Calculated properties

r2SCAN predicts that neutral In$_{\mathrm{Se}}$ (3-fold site) in rhombohedral YInSe$_2$ [R3m, no. 160] (28-atom host supercell) (remark: doubtful) has a net spin magnetization integrated over the cell of 0.926 μB.

N12 predicts that a vanadium atom occupying a Ga lattice site in SC16 GaAs [Pa-3, no. 205] (1/16 substitution) has a net spin magnetization integrated over the cell of 1.998 μB and a maximum local spin moment of 1.759 μB.

PBEsol gives Sb substituting for Si in Zn2GeSi2O8 [C2/m] (10% Sb) a net spin magnetization integrated over the cell of 1 μB and a maximum local spin moment of 0.199 μB.

optPBE-vdW predicts that Ru$_{\mathrm{V}}$ in α-Cu$_3$V$_2$O$_8$ (1/4 substitution) has a net spin magnetization integrated over the cell of 1.003 μB and a maximum local spin moment of 0.514 μB.

r2SCAN+D4 gives a neutral H vacancy in CsNa2H2F [Immm] (30-atom cell) a net spin magnetization integrated over the cell of 1 μB and a maximum local spin moment of 0.020 μB.

PBEsol0 predicts that Y substituting for Ra in RaAl2Te4 [I422] (1 in 4) (remark: doubtful) has a net spin magnetization integrated over the cell of 0.500 μB and a maximum local spin moment of 0.151 μB.

MGGAC predicts that Bi substituting for Te in W2Se3Te [Pmm2] (1 in 4) has a net spin magnetization integrated over the cell of 1.02 μB and a maximum local spin moment of 0.214 μB.

DSH gives neutral S$_{\mathrm{Cu}}$ in trigonal FrCu$_3$S$_2$ [P-3m1, no. 164] (36-atom host supercell) (remark: doubtful) a net spin magnetization integrated over the cell of 1 μB.

r2SCAN predicts that Au substituting for Ge in pyrite-type GeN2 [Pa-3] (1 in 8) has a net spin magnetization integrated over the cell of 0.999 μB and a maximum local spin moment of 0.366 μB.

MS0 gives Cl substituting for S (next to 1 Cr and 2 In) in a sheet of InCrS3 (1 in 12) a net spin magnetization integrated over the cell of 13 μB and a maximum local spin moment of 3.590 μB.

LDA gives neutral v$_{\mathrm{Rb}}$ in tetragonal RbNaMg$_2$P$_2$ [P4mm, no. 99] (24-atom host supercell) (remark: doubtful: the moment doesn't fit the electron count, so bands are partly filled on this k-mesh) a net spin magnetization integrated over the cell of 0.627 μB and a maximum local spin moment of 0.103 μB.

r2SCAN predicts that Ag$_{\mathrm{Cd}}$ in trigonal CdAl$_2$SnO$_6$ [P-3m1, no. 164] (1/4 substitution) (remark: doubtful: the moment doesn't fit the electron count, so bands are partly filled on this k-mesh) has a net spin magnetization integrated over the cell of 1.125 μB and a maximum local spin moment of 0.562 μB.

r2SCAN+D3(BJ) gives Zn substituting for Sn in Cd2SnO4 [Pbam] (1 in 4) a net spin magnetization integrated over the cell of 2 μB and a maximum local spin moment of 0.285 μB.

r2SCAN gives Co$_{\mathrm{C}}$ in orthorhombic CN [Pnnm, no. 58] (1/16 substitution) a net spin magnetization integrated over the cell of 1 μB and a maximum local spin moment of 0.592 μB.

BEEF-vdW gives Cr$_{\mathrm{Cu}}$ in chalcopyrite CuBSe$_2$ (1/8 substitution) a net spin magnetization integrated over the cell of 5.001 μB and a maximum local spin moment of 3.915 μB.

TPSS predicts that Pt$_{\mathrm{B}}$ in zinc-blende BP [F-43m, no. 216] (1/27 substitution) (remark: doubtful) has a net spin magnetization integrated over the cell of 0.001 μB and a maximum local spin moment of 0.000 μB.

r2SCAN+D3(BJ) gives Zn substituting for Ga in perovskite YGaO3 [Pnma] (1 in 8) a net spin magnetization integrated over the cell of 1 μB and a maximum local spin moment of 0.182 μB.

r2SCAN+D3(BJ)-ATM predicts that Ba substituting for K in Rb3KCu2P2 [Pm] (1 in 6) (remark: doubtful) has a net spin magnetization integrated over the cell of 0.000 μB and a maximum local spin moment of 0.000 μB.

LDA predicts that neutral v$_{\mathrm{Al}}$ (site 2 of 2) in orthorhombic Ga$_4$Al$_3$P$_7$ [Imm2, no. 44] (28-atom host supercell) (remark: doubtful: the moment doesn't fit the electron count, so bands are partly filled on this k-mesh) has a net spin magnetization integrated over the cell of 1.119 μB and a maximum local spin moment of 0.141 μB.

LDA predicts that As$_{\mathrm{S}}$ in tetragonal BaAgSF [P4/nmm, no. 129] (1/8 substitution) (remark: doubtful) has a net spin magnetization integrated over the cell of 0.312 μB and a maximum local spin moment of 0.111 μB.

PBEsol gives Ge$_{\mathrm{P}}$ in rhombohedral Rb$_4$CdP$_2$ [R-3m, no. 166] (1/8 substitution) a net spin magnetization integrated over the cell of 1 μB and a maximum local spin moment of 0.236 μB.

PBEsol gives Ti substituting for Y (next to 3 Ca, 12 Mg and 1 Y) in CaMg8Y3 [P3m1] (1 in 9) (remark: doubtful) a net spin magnetization integrated over the cell of 2.606 μB.

LDA predicts that P$_{\mathrm{O}}$ (14-fold site) in orthorhombic La$_3$SiN$_3$O$_2$ [Fmm2, no. 42] (1/8 substitution) (remark: doubtful: the moment doesn't fit the electron count, so bands are partly filled on this k-mesh) has a net spin magnetization integrated over the cell of 0.567 μB and a maximum local spin moment of 0.043 μB.

r2SCAN predicts that neutral v$_{\mathrm{Se}}$ in B1 PbSe (32-atom host supercell) has a net spin magnetization integrated over the cell of 0.000 μB and a maximum local spin moment of 0.000 μB.

PBEsol predicts that Ag$_{\mathrm{Mg}}$ (4-fold site) in tetragonal Mg$_3$BN$_3$ [P4/mmm, no. 123] (1/24 substitution) (remark: doubtful: the moment doesn't fit the electron count, so bands are partly filled on this k-mesh) has a net spin magnetization integrated over the cell of 0.778 μB and a maximum local spin moment of 0.207 μB.

mBEEF predicts that a neutral Sc vacancy in ScCrS3 [R-3] (30-atom cell) has a net spin magnetization integrated over the cell of 15 μB and a maximum local spin moment of 3.040 μB.

PBEsol predicts that neutral v$_{\mathrm{As}}$ in trigonal In$_3$GaP$_3$As [P3m1, no. 156] (32-atom host supercell) (remark: doubtful) has a net spin magnetization integrated over the cell of 0.334 μB and a maximum local spin moment of 0.035 μB.

r2SCAN+D3(BJ)-ATM gives Sb$_{\mathrm{Zn}}$ (site 1 of 2) in tetragonal CdZn$_3$S$_4$ [P-4m2, no. 115] (1/12 substitution) a net spin magnetization integrated over the cell of 1 μB and a maximum local spin moment of 0.299 μB.

MS2 predicts that P$_{\mathrm{Se}}$ in tetragonal MgSe [P4$_2$/mnm, no. 136] (1/16 substitution) has a net spin magnetization integrated over the cell of 1 μB and a maximum local spin moment of 0.316 μB.

r2SCAN+D3(BJ) gives Pd substituting for Cu in AgCu2PS4 [Pmn21] (12.5% Pd) a net spin magnetization integrated over the cell of 1 μB and a maximum local spin moment of 0.433 μB.

PBEsol predicts that As substituting for Se in Sc2SSe2 [Immm] (10% As) (remark: doubtful) has a net spin magnetization integrated over the cell of 0.182 μB and a maximum local spin moment of 0.061 μB.

HSE06 gives Sr$_{\mathrm{Ti}}$ in tetragonal TiS$_2$ [I4$_1$/amd, no. 141] (1/8 substitution) (remark: doubtful) a net spin magnetization integrated over the cell of 0.000 μB.